Calculated properties

DFT-r2SCAN predicts that the (001) surface of K3NaCr2O8 (C2/c) (no spin) has a specific surface energy of 0.4 J m-2.
DFT-r2SCAN gives Hf₂SbSc (Cmcm) a theoretical energy band gap of 0.0 eV.